First-principles data

When Ag2TlRbTe2 [Pmma] (ordered P2/m structure with 50% unlike-atom pairs) is calculated with DFT-PBEsol (remark: doubtful: a label or description may not fit the structure that was computed), the energy relative to the P-3m1 order with 25% unlike pairs is 17.69 meV/atom.
When SrCaO2 [P-3m1] (P-3m1 order with 38% unlike pairs) is calculated with DFT-HSE06, the energy relative to the P-3m1 order with 25% unlike pairs is -0.445 meV/atom.
We ran MS0 on NbSeS [P-3m1] (P-3m1 order with 38% unlike pairs) (remark: doubtful: it includes the strain energy of another functional's geometry) and found that its energy relative to the P-3m1 order with 25% unlike pairs is -0.957 meV/atom.
We ran DFT-HSE06 on TlAg2RbSe2 [P-3m1] (ordered P-3m1 structure with 62% unlike-atom pairs) and found that its energy relative to the P-3m1 order with 25% unlike pairs is 5.721 meV/atom.